Within hybrid DFT (HSE06), Ta2Nb2Pt (Cm) (+2.4% uniaxial strain along [010]) is found to have a calculated band gap E_g of 0.00 eV.
Within evGW@r2SCAN, monoclinic InGa3Se4Te2 (Cm) is found to have a calculated band gap E_g of 1.92 eV.
tetragonal GdCuOSe (P4/nmm) (+0.75% uniaxial strain along [100]) was studied in hybrid DFT (HSE06), where its calculated band gap E_g equals 2.27 eV.
cubic Pb6SiO8 (F-43m) was studied in DFT-LDA, where its calculated band gap E_g equals 2.18 eV.
Within rev-vdW-DF2, tetragonal Pd5SnP (P4/mmm) is found to have a calculated band gap E_g of 0.00 eV.
monoclinic Pb3Zn2S2Te3 (Cm) was studied in hybrid DFT (HSE06), where its calculated band gap E_g equals 1.01 eV.
Within DD-r2SCANH, tetragonal CuGaCl4 (I-4) (-1% biaxial strain in the (001) plane) is found to have a calculated band gap E_g of 5.56 eV.
Within DFT (r2SCAN), orthorhombic VWN2 (Pmm2) is found to have a calculated band gap E_g of 0.00 eV.